Q: What does r2SCAN-D4//ωB97X-D3(BJ) give for the TeO$_2$⁺ + OH + 2e⁻ channel in electron ionization of gas-phase TeO$_2$(OH) (remark: not checked against measurements)?
A: The thermochemical threshold energy at 0 K is 12.26 eV.

Q: What does ωB97M-V//ωB97X-D3(BJ) give for the formation of rearranged SiF$_2$(O$_2$CH)⁻ and neutral F by DEA to SiF$_3$(O$_2$CH) in the gas phase (remark: not checked against measurements)?
A: The thermochemical threshold energy at 0 K is 4.17 eV.

Task: estimate the PBE0-D3(BJ)//ωB97X-D3(BJ) result for the gas-phase dissociative ionization e⁻ + GeHBr2 → GeHBr⁺ + Br + 2 e⁻ (remark: not checked against measurements).
Answer: thermochemical threshold energy at 0 K 11.26 eV

Task: estimate the B2GP-PLYP-D3(BJ)//ωB97X-D3(BJ) result for the gas-phase ion-pair formation e⁻ + Ta(NtBu)(NH2)2 → Ta(NH2)2⁻ + NtBu⁺ (rearranged) + e⁻ (remark: not checked against measurements; spin-contaminated).
Answer: thermochemical threshold energy at 0 K 12.11 eV

Task: estimate the PBE0-D3(BJ)//ωB97X-D3(BJ) result for dissociative electron attachment to gas-phase SnH$_3$Cl yielding Cl⁻ and SnH$_3$ (remark: not checked against measurements).
Answer: thermochemical threshold energy at 0 K 0.40 eV

Task: estimate the CCSD(T)//ωB97X-D3(BJ) result for the gas-phase ion-pair formation e⁻ + GaMeI2 → GaI2⁻ + CH3⁺ + e⁻ (remark: not checked against measurements).
Answer: thermochemical threshold energy at 0 K 9.63 eV

Task: estimate the r2SCAN-D4//ωB97X-D3(BJ) result for O⁺ fragment ion production via e⁻ + CrOBr$_2$ → CrBr$_2$ + O⁺ + 2e⁻ in the gas phase (remark: not checked against measurements).
Answer: thermochemical threshold energy at 0 K 18.90 eV

Task: estimate the CCSD(T)//ωB97X-D3(BJ) result for the EI fragmentation PtBr + e⁻ → Br⁺ + Pt + 2e⁻ in the gas phase (remark: not checked against measurements; includes a large, rough spin-orbit shift; a ground state's spin is unsure).
Answer: thermochemical threshold energy at 0 K 14.51 eV

Task: estimate the CCSD(T)//ωB97X-D3(BJ) result for the gas-phase dissociative electron attachment e⁻ + GeMe2I2 → GeMe2I⁻ + I (remark: not checked against measurements).
Answer: thermochemical threshold energy at 0 K 0.61 eV

Q: What does B2GP-PLYP-D3(BJ)//ωB97X-D3(BJ) give for the gas-phase dissociative electron attachment e⁻ + HfCp(NH2)2 → Hf(NH2)2⁻ + Cp (remark: not checked against measurements)?
A: The thermochemical threshold energy at 0 K is 4.33 eV.

Task: estimate the ωB97M-V//ωB97X-D3(BJ) result for the gas-phase DEA channel Cu(allyl) + e⁻ → allyl⁻ + Cu (remark: not checked against measurements).
Answer: thermochemical threshold energy at 0 K 1.31 eV

Task: estimate the CCSD(T)//ωB97X-D3(BJ) result for the gas-phase dissociative electron attachment e⁻ + SO → S + O⁻ (remark: not checked against measurements).
Answer: thermochemical threshold energy at 0 K 3.85 eV

Q: What does PBE0-D3(BJ)//ωB97X-D3(BJ) give for dissociative electron attachment to gas-phase FeCl(CO)$_3$ yielding Cl⁻ and Fe(CO)$_3$ (remark: not checked against measurements; a ground state's spin is unsure)?
A: The thermochemical threshold energy at 0 K is -0.06 eV.

Q: What does r2SCAN-D4//ωB97X-D3(BJ) give for Si(SiCl$_3$)Cl$_2$⁻ formation through loss of neutral SiCl$_3$ in DEA to gaseous Si$_3$Cl$_8$ (parent molecule: octachlorotrisilane) (remark: not checked against measurements)?
A: The thermochemical threshold energy at 0 K is 0.01 eV.

Q: What does r2SCAN-D4//ωB97X-D3(BJ) give for the gas-phase ion-pair formation e⁻ + GeH → Ge⁺ + H⁻ + e⁻ (remark: not checked against measurements)?
A: The thermochemical threshold energy at 0 K is 10.08 eV.

Task: estimate the CCSD(T)//ωB97X-D3(BJ) result for ion-pair production in the gas phase (e + WHCl → WH⁺ + Cl⁻ + e) (remark: not checked against measurements).
Answer: thermochemical threshold energy at 0 K 8.75 eV

Q: What does PBE0-D3(BJ)//ωB97X-D3(BJ) give for HOCO$_2$⁻ formation by electron attachment to gas-phase CO(OH)$_2$ with loss of a neutral hydrogen atom (parent molecule: carbonic acid) (remark: not checked against measurements)?
A: The thermochemical threshold energy at 0 K is 1.02 eV.

Task: estimate the PBE0-D3(BJ)//ωB97X-D3(BJ) result for the gas-phase dissociative electron attachment e⁻ + CoF → Co + F⁻ (remark: not checked against measurements; a ground state's spin is unsure).
Answer: thermochemical threshold energy at 0 K 1.31 eV

Task: estimate the r2SCAN-D4//ωB97X-D3(BJ) result for the gas-phase dissociative electron attachment e⁻ + LiMe → Li + CH3⁻ (remark: not checked against measurements).
Answer: thermochemical threshold energy at 0 K 1.90 eV

Task: estimate the ωB97M-V//ωB97X-D3(BJ) result for the gas-phase dissociative ionization e⁻ + GeH3(vinyl) → GeH3 + C2H3⁺ + 2 e⁻ (remark: not checked against measurements).
Answer: thermochemical threshold energy at 0 K 12.08 eV

Task: estimate the ωB97M-V//ωB97X-D3(BJ) result for the gas-phase dissociative ionization e⁻ + HfCl2(OEt) → HfCl2 + OEt⁺ (rearranged) + 2 e⁻ (remark: not checked against measurements).
Answer: thermochemical threshold energy at 0 K 11.35 eV

Q: What does CCSD(T)//ωB97X-D3(BJ) give for the AsO(OH)⁺ + OH + 2e⁻ channel in electron ionization of gas-phase AsO(OH)$_2$ (remark: not checked against measurements)?
A: The thermochemical threshold energy at 0 K is 12.19 eV.

Task: estimate the CCSD(T)//ωB97X-D3(BJ) result for the gas-phase ion-pair formation e⁻ + WCl3 → WCl2⁺ + Cl⁻ + e⁻ (remark: not checked against measurements).
Answer: thermochemical threshold energy at 0 K 8.83 eV

Task: estimate the r2SCAN-D4//ωB97X-D3(BJ) result for the gas-phase dissociative ionization e⁻ + SiCl3(NEtMe) → SiCl2(NEtMe)⁺ + Cl + 2 e⁻ (remark: not checked against measurements).
Answer: thermochemical threshold energy at 0 K 11.27 eV